First-principles data

With r²SCAN shifted to the HSE06 gap, we obtain for lithium calcium uranium selenide (Li$_2$CaUSe$_4$) (P2/m, monoclinic) a refractive index at 589 nm in a direction 40° from the a axis of 2.30, a principal refractive index at 589 nm (axis inclined 20° to c) of 2.49 and a real part of the refractive index for E ∥ b at 589 nm of 2.52. Calculations on C$_8$H$_8$Br$_2$O$_2$ (P2$_1$/c, monoclinic) with r²SCAN+rVV10 shifted to the HSE06 gap yield a real part of the refractive index for E ∥ b at 589 nm of 1.77, a refractive index at 589 nm in a direction 7° from the a axis of 1.80 and a RI at 589 nm (close to the ab-plane normal) of 1.93. Calculations on EuAg$_2$SiSe$_4$ (I222, orthorhombic) with r²SCAN+rVV10 shifted to the HSE06 gap yield a n$_a$(589 nm) of 2.96, a real part of the refractive index for E ∥ b at 589 nm of 3.06 and a refractive index n in the crystallographic c direction at λ = 589 nm of 2.73. With r²SCAN+U shifted to the HSE06 gap, we obtain for CoRuF6 (P1) a principal refractive index at 589 nm (axis inclined 31° to c) of 1.77, a refractive index n at 10° from [010] (λ = 589 nm) of 1.80 and a refractive index at 589 nm in a direction 16° from the a axis of 1.85. Calculations on sodium strontium thorium sulfide (Na$_2$SrThS$_4$) (P2/m, monoclinic) with r²SCAN+rVV10 shifted to the HSE06 gap yield a refractive index at 589 nm in a direction 40° from the a axis of 2.19, a real part of the refractive index for E ∥ b at 589 nm of 2.30 and a principal refractive index at 589 nm (axis inclined 20° to c) of 2.32. Calculations on Cs$_2$PaTeI$_5$ (I4mm, tetragonal) with r²SCAN+rVV10 shifted to the HSE06 gap yield an ordinary index n$_o$ at 589 nm (E ⊥ c) of 2.28 and a refractive index n in the crystallographic c direction at λ = 589 nm of 2.51. Calculations on C$_{14}$H$_{20}$Cl$_2$N$_2$Na$_2$O$_7$S$_2$ (C2, monoclinic) with r²SCAN+rVV10 shifted to the HSE06 gap yield a real part of the refractive index for E ∥ b at 589 nm of 1.67, a principal refractive index at 589 nm (axis inclined 34° to c) of 1.75 and a refractive index at 589 nm in a direction 45° from the a axis of 1.82. Calculations on TlVCl$_2$F (P4/mmm, tetragonal) with r²SCAN+U shifted to the HSE06 gap yield an ordinary index n$_o$ at 589 nm (E ⊥ c) of 2.04 and a refractive index n in the crystallographic c direction at λ = 589 nm of 2.00.